First-principles data

| formula | system | theory | remark | result |
|---|---|---|---|---|
| SiIN(C(CH$_3$)(NCH(CH$_3$)$_2$))(CH(CH$_3$)$_2$)(ads) on Si-term. NiSi$_2$(111) | - | optB88-vdW//rev-vdW-DF2 | the same calculation in rev-vdW-DF2 missed its lab check | E$_{form}$ relative to CH$_4$, NH$_3$, SiH$_4$, HI and H$_2$ gases 4.17 eV |
| Al(Me-amd)(C$_2$H$_5$) adsorbed on Al/Co-terminated CoAl(110) | Me-amd: N,N'-dimethylacetamidinate | rev-vdW-DF2 | this method missed its lab check | E$_{form}$ using solid Al and CH$_4$, NH$_3$ and H$_2$ gases as references 2.81 eV |